We ran r²SCAN on the (100) AgInBi surface (Immm) (slab thickness = 8.3 Å) and found that its mean nearest-neighbour (NN) spacing is 2.869 angstrom, its z_max − z_min of the slab's atomic positions is 6.582 angstrom and its minimum distance between any two atoms is 2.798 angstrom.
When Ta3GeN (Cmcm) is calculated with r²SCAN, the cell length a is 3.332 angstrom, the cell length b is 10.47 angstrom and the c-axis length is 8.177 angstrom.
We ran WC on SrCo2N2 (I4/mcm) and found that its mean atomic volume is 14.6 Å³/atom.
When a Ga-for-Au substitution (12-fold site) in CaAu6Ge2 (P4/mmm) (1 of 24 replaced) is calculated with r²SCAN, the substitution energy is -0.21 eV.
We ran r²SCAN on a film, in (001) orientation, of Au2Ag3Zn6 (~10 Å thick, indexed on the ordered crystal's axes, outermost Au replaced by Cu) and found that its work function φ is 4.40 eV.
When WAu2 (Cmcm) is calculated with GGA-PBEsol, the mean atomic volume is 16.3 Å³/atom.
We ran HSE06 on the (10-10) surface of Ti6BP2 (P-62m) (22.6 Å film) and found that its electronic density of states near the Fermi level (within about 0.2 eV) is 0.399 states/eV per atom.
We ran HSE06 on the (110) surface of Sc5IrNi4 (P4/mmm) (6.6 Å film) and found that its work function φ is 3.70 eV.
When the (001) CaLa2Zn surface (Immm) (slab thickness = 12.3 Å) is calculated with LDA (remark: doubtful: it includes the strain energy of another functional's geometry), the surface energy γ is 1.15 J/m².
When SrCaIn2Al2TeSe7 (P1) is calculated with GGA-PBEsol, the electron effective mass is 0.23 m0.
When a Fe-for-Rh substitution in MgRhPtAl (F-43m) (1 of 8 replaced) is calculated with optPBE-vdW (remark: doubtful), the electronic density of states near the Fermi level (within about 0.4 eV) is 0.397 states/eV per atom.
We ran r²SCAN on a Pd-for-Au substitution in CaY2Au2CuIn3 (Cm) (1 of 6 replaced) and found that its electronic density of states near the Fermi level (within about 0.4 eV) is 0.462 states/eV per atom.
When Cs2SnHg2Te4 (C2/m) is calculated with r2SCAN+rVV10, the formation energy is -0.64 eV atom⁻¹.
When Ga2Al10As3P5Sb4 (Cm) is calculated with PET-MAD-S 1.6 (machine-learned potential), the formation energy is -0.44 eV atom⁻¹.
We ran HSE06 on a film, in (001) orientation, of HfCoAl2 (~13 Å thick, indexed on the ordered crystal's axes, outermost Al replaced by Sn) and found that its calculated VBM–CBM gap is 0.00 eV.
We ran GGA-PBEsol on a Ga-for-Au substitution in Sc2AuAg3 (P4mm) (1 of 4 replaced) and found that its electronic density of states near the Fermi level (within about 0.4 eV) is 0.338 states/eV per atom.